{"compound": "Ir2MnTe6", "system": "(010) film, about 8 Å thick (on the ordered crystal's own axes)", "method": "DFT (PBEsol)", "lattice parameter a [Å]": 5.339, "lattice parameter b [Å]": 19.76, "average nearest-neighbour interatomic distance [Å]": 2.535, "vertical distance between the top and bottom atoms [Å]": 6.169}